Computed values

We ran DFT (r2SCAN) on Ca<sub>2</sub>Ni<sub>4</sub>RhSb<sub>3</sub> (P-4m2) and found that its N(E<sub>F</sub>) is 0.79 per eV per atom.
When TiNb (P21/m) is calculated with DFT (r2SCAN), the N(E<sub>F</sub>) is 1.43 per eV per atom.
We ran DFT (r2SCAN) on ScPtZn (Cmcm) and found that its N(E<sub>F</sub>) is 0.44 per eV per atom.
We ran DFT (r2SCAN) on Sr<sub>3</sub>Rh<sub>4</sub>Ga<sub>2</sub> (C2/m) and found that its N(E<sub>F</sub>) is 0.50 per eV per atom.
When Mo<sub>4</sub>Mn<sub>3</sub> (P6/mmm) is calculated with DFT (r2SCAN), the N(E<sub>F</sub>) is 0.58 per eV per atom.
When Ca<sub>2</sub>MgZn<sub>2</sub> (Cmmm) is calculated with DFT (r2SCAN), the N(E<sub>F</sub>) is 0.60 per eV per atom.
When La<sub>4</sub>Zn<sub>2</sub>N (C2/m) is calculated with DFT (r2SCAN), the N(E<sub>F</sub>) is 0.76 per eV per atom.
We ran DFT (r2SCAN) on AmS (Fm-3m) and found that its N(E<sub>F</sub>) is 0.33 per eV per atom.
When La<sub>3</sub>InSn<sub>6</sub> (Cmmm) is calculated with DFT (r2SCAN), the N(E<sub>F</sub>) is 0.49 per eV per atom.
When V12CrSn3 (Pmmm) is calculated with DFT (r2SCAN), the N(E<sub>F</sub>) is 0.84 per eV per atom.
When TaFeRuIr (Pmmm) is calculated with DFT (r2SCAN), the N(E<sub>F</sub>) is 0.59 per eV per atom.
When Mg<sub>3</sub>Au (P6<sub>3</sub>cm) is calculated with DFT (r2SCAN), the N(E<sub>F</sub>) is 0.28 per eV per atom.